Calculations on Ba3SrSn2 (Ibam) with DFT-r2SCAN yield an energy spacing of the two uppermost valence bands of 0.00 eV.

Calculations on Ti2CaF10 (C2) with DFT-r2SCAN yield an energy spacing of the two uppermost valence bands of 0.02 eV.

Calculations on monoclinic Cu2SiS3 with DFT-r2SCAN yield an energy spacing of the two uppermost valence bands of 0.06 eV.

With DFT-r2SCAN, we obtain for KAl2O2(PO4) (C2/c) an energy spacing of the two uppermost valence bands of 0.15 eV.

Calculations on NaIBr3 (P-1) with r²SCAN+rVV10 yield an energy spacing of the two uppermost valence bands of 0.17 eV.

Calculations on ThCu2Li2Se4 (C2/m) with DFT-r2SCAN yield an energy spacing of the two uppermost valence bands of 0.22 eV.

Calculations on C4H12N6NiS2 (P2_1/c) with r²SCAN+rVV10 yield an energy spacing of the two uppermost valence bands of 0.00 eV.

Calculations on MgWO6Te (R3) with r²SCAN+rVV10 yield an energy spacing of the two uppermost valence bands of 0.61 eV.

With r²SCAN+rVV10, we obtain for Mg4GeSe6 (Cc) an energy spacing of the two uppermost valence bands of 0.00 eV.

Calculations on ZnNaKCl4 (P2_1/m) with r²SCAN+rVV10 yield an energy spacing of the two uppermost valence bands of 0.08 eV.

Calculations on Rb2HPO4·2H2O (P2_1/c) with DFT-r2SCAN yield an energy spacing of the two uppermost valence bands of 0.00 eV.

Calculations on PtCa2O4 (Imma) with DFT-r2SCAN yield an energy spacing of the two uppermost valence bands of 0.12 eV.

Calculations on Sr4LaO10B3 (Cm) with DFT-r2SCAN yield an energy spacing of the two uppermost valence bands of 0.07 eV.

Calculations on Pd5Sr6O15 (C2) with DFT-r2SCAN yield an energy spacing of the two uppermost valence bands of 0.21 eV.

Calculations on TiLiKN2 (C2/m) with DFT-r2SCAN yield an energy spacing of the two uppermost valence bands of 0.16 eV.

Calculations on Na4CdU3N8 (R-3m) with DFT-r2SCAN yield an energy spacing of the two uppermost valence bands of 0.44 eV.

With r²SCAN+rVV10, we obtain for C10H10N4S (P-1) an energy spacing of the two uppermost valence bands of 0.13 eV.

Calculations on Bi2S6O21 (P-1) with r²SCAN+rVV10 yield an energy spacing of the two uppermost valence bands of 0.00 eV.

With r²SCAN+rVV10, we obtain for K3AsSe4 (Pnma) an energy spacing of the two uppermost valence bands of 0.00 eV.

With DFT-r2SCAN, we obtain for Be2YLiH8 (P-3m1) an energy spacing of the two uppermost valence bands of 0.33 eV.

With DFT-r2SCAN, we obtain for CdIrNaH6 (F-43m) an energy spacing of the two uppermost valence bands of 0.00 eV.

Calculations on C10H10ClNO3 (P2_1) with r²SCAN+rVV10 yield an energy spacing of the two uppermost valence bands of 0.18 eV.

Calculations on CdTl3K3F8 (R-3m) with DFT-r2SCAN yield an energy spacing of the two uppermost valence bands of 0.00 eV.

With r²SCAN+rVV10, we obtain for Al2BaSe4 (I4/m) an energy spacing of the two uppermost valence bands of 0.08 eV.